L12 TiRh3, +3% uniaxial strain along [111], other dimensions held
functional: PBEsol
softest optical mode frequency at q = 0 (negative if unstable): 150.1 1/cm